When Cr5Al2CN2 (space group R-3m) (on the lattice of Ti5Al2CN2) is calculated with r2SCAN meta-GGA, the avg. NN distance rNN is 2.222 Å and the average distance from the Cr site to its first coordination shell is 2.093 Å.

When Cr2PdTe6 (space group P-31m) (uniaxial strain ∥ [11-20]: +1%, transverse dimensions constant) is calculated with rev-vdW-DF2, the avg. NN distance rNN is 2.689 Å, the distance from chromium to the closest atom in its first coordination shell is 2.683 Å and the distance from chromium to the furthest atom in its first coordination sphere is 2.688 Å.

We ran r2SCAN meta-GGA on Mg2Y3Sn (space group P-3m1) (+2.4% biaxial strain in the (0001) plane, other dimensions held) and found that its avg. NN distance rNN is 3.205 Å, its distance from yttrium to the closest atom in its first coordination shell is 3.173 Å and its distance from yttrium to the furthest atom in its first coordination sphere is 3.862 Å.

We ran HSE06 hybrid DFT on K2Li2HfS4 (space group C2/m) (shear strain of +3.38% between the [010] and [001] directions) and found that its avg. NN distance rNN is 2.559 Å, its distance from sulfur to the closest atom in its first coordination shell is 2.332 Å and its distance from sulfur to the furthest atom in its first coordination sphere is 2.612 Å.

We ran DFT (PBEsol) on NaCdCl3 (space group R-3) (lattice parameters set to NaCdBr3 values) and found that its avg. NN distance rNN is 2.731 Å and its mean Cl-site bond distance (CN = 4) is 2.874 Å.

When W2CoNiSi2 (space group R-3m) (lattice parameters set to Ta2CoNiSi2 values) is calculated with r2SCAN meta-GGA, the avg. NN distance rNN is 2.427 Å and the mean W-site bond distance (CN = 10) is 2.705 Å.

When In5GaAlN7 (space group R3m) (uniaxial strain ∥ [0001]: -1.5%, transverse dimensions constant) is calculated with r2SCAN meta-GGA, the avg. NN distance rNN is 2.228 Å, the distance from indium to the closest atom in its first coordination shell is 2.283 Å and the distance from indium to the furthest atom in its first coordination sphere is 2.311 Å.

We ran DFT (PBEsol) on MoIr3Pt2 (space group C2/m) (on the lattice of MoIr3Co2) and found that its avg. NN distance rNN is 2.607 Å and its mean Pt-site bond distance (CN = 12) is 2.648 Å.